r²SCAN+rVV10 predicts that initially bare wurtzite ZnO(10-10), after replacing 0.7 O per nm² by 2 Cl each (1.34 nm² cell) (remark: from a provisional projection) has an average ICOHP of the Cl-Zn bonds for added Cl coordinated to 3 Zn of -1.35 eV and an ICOBI_avg (Cl–Zn) for added Cl with 3 Cl–Zn bonds of 0.19.